Within PBEsol, a (11-20)-oriented surface of AlBN2 (P3m1) (4.3 Å film) is found to have an E_vac − E_CBM of 3.17 eV.